Computed values

oxygen vacancy with incorporated nitrogen near the interface of amorphous SiO2 on amorphous InGaZnO4, model 2 (depth in a-SiO2 = 0.5 Å, relative to interface 2) was studied in TASK (remark: one site in one model; includes a wider rearrangement of the stack; the same calculation in HSE06 missed its lab check), where its E(+3/+2) − EV, with EV of amorphous InGaZnO4 equals 0.74 eV and its E(0/-1) − EV, with EV of amorphous InGaZnO4 equals 1.38 eV.